Calculated properties

r2SCAN+rVV10//rev-vdW-DF2 run on Cl transfer from adsorbed SiCl2 to the Mo/Si-terminated tetragonal MoSi2(110) surface to give SiCl* and Cl* (remark: not checked against measurements) finished: reaction energy (each species adsorbed separately) = -0.27 eV